First-principles data

Within PBEsol, MgPtO2 (R-3m) is found to have a density of states within about 0.2 eV of the Fermi energy of 1.230 states/eV per atom and a Fermi velocity averaged over the Fermi surface of 1.713 10⁵ m/s. SiC (P-6m2) was studied in PBE, where its density of states within about 0.2 eV of the Fermi energy equals 0.285 states/eV per atom, its Fermi velocity averaged over the Fermi surface equals 10.76 10⁵ m/s and its relative total energy (P3m1 phase taken as zero) equals 1304 meV atom⁻¹.